Simulation summary

r2SCAN+rVV10 run on Bi2 Ru1 Y3 Zr3 [P-62m] (remark: metallic, and in good metals electrons carry most of the heat) finished: Pugh's ratio B/G = 1.81, longitudinal speed of sound = 4.25 km s⁻¹, shear wave velocity = 2.39 km s⁻¹, average acoustic velocity = 2.66 km s⁻¹, Debye temperature TD = 270 K, minimal lattice thermal conductivity (k_min) = 0.58 W/(m·K)
r2SCAN run on agmantinite (Ag2MnSnS4) finished: Pugh's ratio B/G = 3.92, longitudinal speed of sound = 4.06 km s⁻¹, shear wave velocity = 1.77 km s⁻¹, average acoustic velocity = 2.00 km s⁻¹, Debye temperature TD = 208 K, minimal lattice thermal conductivity (k_min) = 0.51 W/(m·K)
r2SCAN run on C3 Cr4 Ga3 Y2 [C2/c] (remark: metallic, and in good metals electrons carry most of the heat) finished: Pugh's ratio B/G = 1.32, longitudinal speed of sound = 6.31 km s⁻¹, shear wave velocity = 3.87 km s⁻¹, average acoustic velocity = 4.27 km s⁻¹, Debye temperature TD = 533 K, minimal lattice thermal conductivity (k_min) = 1.4 W/(m·K)
r2SCAN run on La13 Zn2 [P-1] (remark: metallic, and in good metals electrons carry most of the heat) finished: Pugh's ratio B/G = 1.67, longitudinal speed of sound = 2.66 km s⁻¹, shear wave velocity = 1.54 km s⁻¹, average acoustic velocity = 1.71 km s⁻¹, Debye temperature TD = 155 K, minimal lattice thermal conductivity (k_min) = 0.30 W/(m·K)
r2SCAN run on Ga7AlP8 [F-43m] finished: Pugh's ratio B/G = 1.54, longitudinal speed of sound = 6.48 km s⁻¹, shear wave velocity = 3.82 km s⁻¹, average acoustic velocity = 4.23 km s⁻¹, Debye temperature TD = 462 K, minimal lattice thermal conductivity (k_min) = 1.1 W/(m·K)
r2SCAN run on Y2GaAl2 [C2/m] (remark: metallic, and in good metals electrons carry most of the heat) finished: Pugh's ratio B/G = 1.47, longitudinal speed of sound = 5.63 km s⁻¹, shear wave velocity = 3.36 km s⁻¹, average acoustic velocity = 3.72 km s⁻¹, Debye temperature TD = 394 K, minimal lattice thermal conductivity (k_min) = 0.87 W/(m·K)
r2SCAN run on B6 Ga1 O18 Sr6 Y1 [R-3] finished: Pugh's ratio B/G = 1.88, longitudinal speed of sound = 5.95 km s⁻¹, shear wave velocity = 3.32 km s⁻¹, average acoustic velocity = 3.70 km s⁻¹, Debye temperature TD = 477 K, minimal lattice thermal conductivity (k_min) = 1.3 W/(m·K)
r2SCAN run on Hf4 N4 Ta1 [I4/m] (remark: metallic, and in good metals electrons carry most of the heat) finished: Pugh's ratio B/G = 1.66, longitudinal speed of sound = 5.81 km s⁻¹, shear wave velocity = 3.35 km s⁻¹, average acoustic velocity = 3.72 km s⁻¹, Debye temperature TD = 478 K, minimal lattice thermal conductivity (k_min) = 1.3 W/(m·K)
r2SCAN run on Mn2 Pd9 Ta1 [P4/mmm] (remark: metallic, and in good metals electrons carry most of the heat) finished: Pugh's ratio B/G = 2.55, longitudinal speed of sound = 4.82 km s⁻¹, shear wave velocity = 2.45 km s⁻¹, average acoustic velocity = 2.75 km s⁻¹, Debye temperature TD = 331 K, minimal lattice thermal conductivity (k_min) = 0.89 W/(m·K)
r2SCAN run on Mo6 Nb2 V3 [C2/m] (remark: metallic, and in good metals electrons carry most of the heat) finished: Pugh's ratio B/G = 2.87, longitudinal speed of sound = 6.15 km s⁻¹, shear wave velocity = 3.00 km s⁻¹, average acoustic velocity = 3.37 km s⁻¹, Debye temperature TD = 404 K, minimal lattice thermal conductivity (k_min) = 1.1 W/(m·K)
r2SCAN run on Co3 Mn1 Te4 [P-43m] finished: Pugh's ratio B/G = 1.49, longitudinal speed of sound = 2.93 km s⁻¹, shear wave velocity = 1.74 km s⁻¹, average acoustic velocity = 1.93 km s⁻¹, Debye temperature TD = 193 K, minimal lattice thermal conductivity (k_min) = 0.40 W/(m·K)
r2SCAN+rVV10 run on As2 Rb2 Sn1 [Ibam] finished: Pugh's ratio B/G = 2.95, longitudinal speed of sound = 2.75 km s⁻¹, shear wave velocity = 1.33 km s⁻¹, average acoustic velocity = 1.49 km s⁻¹, Debye temperature TD = 135 K, minimal lattice thermal conductivity (k_min) = 0.28 W/(m·K)
r2SCAN run on Mg9 Si5 [R-3c] finished: Pugh's ratio B/G = 1.45, longitudinal speed of sound = 7.37 km s⁻¹, shear wave velocity = 4.41 km s⁻¹, average acoustic velocity = 4.88 km s⁻¹, Debye temperature TD = 541 K, minimal lattice thermal conductivity (k_min) = 1.2 W/(m·K)
r2SCAN run on orthorhombic zinc silicon nitride finished: Pugh's ratio B/G = 1.69, longitudinal speed of sound = 8.84 km s⁻¹, shear wave velocity = 5.09 km s⁻¹, average acoustic velocity = 5.65 km s⁻¹, Debye temperature TD = 773 K, minimal lattice thermal conductivity (k_min) = 2.2 W/(m·K)
r2SCAN run on Mn2 Rh3 Zn1 [Cmmm] (remark: metallic, and in good metals electrons carry most of the heat) finished: Pugh's ratio B/G = 2.34, longitudinal speed of sound = 5.40 km s⁻¹, shear wave velocity = 2.82 km s⁻¹, average acoustic velocity = 3.15 km s⁻¹, Debye temperature TD = 392 K, minimal lattice thermal conductivity (k_min) = 1.1 W/(m·K)
r2SCAN run on Mn1 Ni1 P1 [Pnma] (remark: metallic, and in good metals electrons carry most of the heat) finished: Pugh's ratio B/G = 1.81, longitudinal speed of sound = 5.96 km s⁻¹, shear wave velocity = 3.36 km s⁻¹, average acoustic velocity = 3.74 km s⁻¹, Debye temperature TD = 488 K, minimal lattice thermal conductivity (k_min) = 1.4 W/(m·K)
r2SCAN run on Ca1 Cu2 La1 [Amm2] (remark: metallic, and in good metals electrons carry most of the heat) finished: Pugh's ratio B/G = 3.38, longitudinal speed of sound = 3.41 km s⁻¹, shear wave velocity = 1.57 km s⁻¹, average acoustic velocity = 1.77 km s⁻¹, Debye temperature TD = 182 K, minimal lattice thermal conductivity (k_min) = 0.43 W/(m·K)
r2SCAN+rVV10 run on Te3 Y4 [I-43d] (remark: metallic, and in good metals electrons carry most of the heat) finished: Pugh's ratio B/G = 1.97, longitudinal speed of sound = 4.36 km s⁻¹, shear wave velocity = 2.40 km s⁻¹, average acoustic velocity = 2.67 km s⁻¹, Debye temperature TD = 266 K, minimal lattice thermal conductivity (k_min) = 0.57 W/(m·K)
r2SCAN run on Ca2 O4 Ti1 [I4/mmm] finished: Pugh's ratio B/G = 1.70, longitudinal speed of sound = 8.67 km s⁻¹, shear wave velocity = 4.97 km s⁻¹, average acoustic velocity = 5.52 km s⁻¹, Debye temperature TD = 711 K, minimal lattice thermal conductivity (k_min) = 1.9 W/(m·K)
r2SCAN run on Ca3 F2 Sn1 [Cmcm] finished: Pugh's ratio B/G = 1.60, longitudinal speed of sound = 4.98 km s⁻¹, shear wave velocity = 2.91 km s⁻¹, average acoustic velocity = 3.22 km s⁻¹, Debye temperature TD = 338 K, minimal lattice thermal conductivity (k_min) = 0.75 W/(m·K)
r2SCAN run on Hf3 In2 Pd1 Pt2 Zn1 [Amm2] (remark: metallic, and in good metals electrons carry most of the heat) finished: Pugh's ratio B/G = 2.17, longitudinal speed of sound = 4.31 km s⁻¹, shear wave velocity = 2.30 km s⁻¹, average acoustic velocity = 2.57 km s⁻¹, Debye temperature TD = 290 K, minimal lattice thermal conductivity (k_min) = 0.71 W/(m·K)
r2SCAN run on Y5Al2Sb [I4/mcm] (remark: metallic, and in good metals electrons carry most of the heat) finished: Pugh's ratio B/G = 2.18, longitudinal speed of sound = 4.44 km s⁻¹, shear wave velocity = 2.37 km s⁻¹, average acoustic velocity = 2.65 km s⁻¹, Debye temperature TD = 262 K, minimal lattice thermal conductivity (k_min) = 0.56 W/(m·K)
r2SCAN run on MgPd2Al [P4/mmm] (remark: metallic, and in good metals electrons carry most of the heat) finished: Pugh's ratio B/G = 2.93, longitudinal speed of sound = 5.18 km s⁻¹, shear wave velocity = 2.51 km s⁻¹, average acoustic velocity = 2.82 km s⁻¹, Debye temperature TD = 342 K, minimal lattice thermal conductivity (k_min) = 0.94 W/(m·K)
r2SCAN run on Ca8RhIn2 [C2/m] (remark: metallic, and in good metals electrons carry most of the heat) finished: Pugh's ratio B/G = 2.08, longitudinal speed of sound = 3.89 km s⁻¹, shear wave velocity = 2.11 km s⁻¹, average acoustic velocity = 2.35 km s⁻¹, Debye temperature TD = 222 K, minimal lattice thermal conductivity (k_min) = 0.45 W/(m·K)